Q: What does DFT-r2SCAN give for Cl diffusion along the coincidence interface of Ir(111) with N-terminated wurtzite AlN(000-1) (4:3 lattice match, 30° rotation, strains of 1% and 1% in AlN) (remark: this method missed its lab check; an idealized interface)?
A: The activation energy for migration of the Cl interstitial or interstitialcy along [-101] is 1.49 eV and the activation energy for migration of the Cl interstitial or interstitialcy along [1-21] is 1.49 eV.